First-principles data

crystal  space group  case  functional  remark  result
I4/mcm W₅Si₃ (101) contact on P2₁2₁2₁ BaSiO₃ (001)  -  -  r²SCAN+rVV10 with HSE06 band edges  this method failed a lab check: a barrier's change between two metals on one substrate  n-type Schottky barrier height 1.58 eV; p-type Schottky barrier height 4.88 eV
P63/mmc BN(0001) on I4122 CdAs2(100)  -  -  r²SCAN+rVV10  -  interfacial work of separation 0.295 J m⁻²; minimum interfacial distance 3.16 Å; interfacial dipole -0.973 eV
P-6m2 MoP(10-11) on Pbcn V2C(010)  -  -  r²SCAN+rVV10  -  interfacial work of separation 4.27 J m⁻²; minimum interfacial distance 1.92 Å; V_CPD 0.978 eV
F4̄3m SiC (110)/P3̄m1 SrMg₂As₂ (0001)  -  -  r²SCAN+rVV10  -  interfacial work of separation 1.27 J m⁻²; minimum interfacial distance 2.08 Å; interfacial dipole 2.15 eV
Imma SiB₃ (100)/Fm3̄m PbTe (100) interface  -  -  r²SCAN+rVV10 with HSE06 band edges  -  VBO (SiB₃ − PbTe) -1.10 eV; CBO (SiB₃ − PbTe) 0.706 eV
monolayer InOBr stacked on monolayer BiITe  -  -  r²SCAN+rVV10 with HSE06 band edges  this method failed a lab check: barrier for holes  VBO (BiITe − InOBr) 2.14 eV
Ti3Tc on amorphous Al2O3  -  -  DFT (r2SCAN)  a learned potential made the glass; this method failed a lab check: effective work function on HfO₂  effective work function (EWF) 3.77 eV
V3Sn  Cmcm  no spin  DFT (r2SCAN)  -  mass per unit volume 7.36 g/cc; cohesive energy per atom 4.39 eV atom⁻¹; total DOS at the Fermi energy 0.81 per eV per atom
Im3̄m Na (110)/P6₃/mmc Hf₂S (0001), fit 3  -  -  r²SCAN+rVV10  -  interfacial work of separation 2.01 J m⁻²; minimum interfacial distance 2.63 Å; V_CPD -3.06 eV
CaPt₄Ga₂  P4₂/mnm, #136  -  DFT (r2SCAN)  -  mass per unit volume 13.24 g/cc; formation energy ΔE_cp relative to the most competing phases 29 meV per atom; cohesive energy per atom 5.18 eV atom⁻¹; total DOS at the Fermi energy 0.37 per eV per atom
monolayer α-In2Se3 (tetrahedral In down) on Bi(0001)  -  -  r²SCAN+rVV10  -  work of adhesion W_adh for rigid separation 0.247 J m⁻²; interface distance d 3.37 Å; contact work function 4.17 eV; vacuum-level shift ΔE_vac upon sheet adsorption 1.52 eV
BeV in contact with a-SiO₂  -  -  DFT (r2SCAN)  a learned potential made the glass  effective work function (EWF) 3.90 eV; work function Φ of the detached electrode 3.99 eV; work of adhesion W_ad for rigid separation 1.90 J m⁻²